## PbRbSc [P4/nmm, tetragonal]
r²SCAN + SOC results
r2SCAN band gap with spin-orbit coupling: 0.60 eV

## Al4S7Sn [Pmn2_1, orthorhombic]
r²SCAN + SOC results
r2SCAN band gap with spin-orbit coupling: 3.24 eV

## ordered CsI0.5Br3.5 [I4/mmm, tetragonal]
r²SCAN + SOC results
r2SCAN band gap with spin-orbit coupling: 1.67 eV

## N3PTh3 [R-3, rhombohedral]
r²SCAN + SOC results
r2SCAN band gap with spin-orbit coupling: 0.68 eV

## N7P3Sr3 [P2/c, monoclinic]
r²SCAN + SOC results
r2SCAN band gap with spin-orbit coupling: 3.73 eV

## C17H12Mn2O5 [Pmn2_1, orthorhombic]
r²SCAN + SOC results
r2SCAN band gap with spin-orbit coupling: 2.41 eV

## BiCs2PYb2 [P4mm, tetragonal]
r²SCAN + SOC results
r2SCAN band gap with spin-orbit coupling: 0.00 eV

## C24H12Cl4O8S8 [C2/m]
r²SCAN + SOC results
r2SCAN band gap with spin-orbit coupling: 0.50 eV

## RbPdInF6 [C2]
r²SCAN + SOC results
r2SCAN band gap with spin-orbit coupling: 1.59 eV

## Br6CaCs2Sn [Fm-3m, cubic]
r²SCAN + SOC results
r2SCAN band gap with spin-orbit coupling: 3.35 eV

## Cu3SeTaTe3 [R3m, rhombohedral]
r²SCAN + SOC results
r2SCAN band gap with spin-orbit coupling: 1.17 eV

## Hg3GeS2F6 [C2/m]
r²SCAN + SOC results
r2SCAN band gap with spin-orbit coupling: 3.25 eV

## chalcopyrite-type P2SnZn
r²SCAN + SOC results
r2SCAN band gap with spin-orbit coupling: 1.23 eV
lab value: band gap 1.45 eV (chalcopyrite, 300 K, direct, undoped)

## C2H10ClN2O2P [P2_1, monoclinic]
r²SCAN + SOC results
r2SCAN band gap with spin-orbit coupling: 6.02 eV

## C14H10CdN6Zn [Cccm, orthorhombic]
r²SCAN + SOC results
r2SCAN band gap with spin-orbit coupling: 4.30 eV

## Ba2GeTe4 [Ama2, orthorhombic]
r²SCAN + SOC results
r2SCAN band gap with spin-orbit coupling: 0.72 eV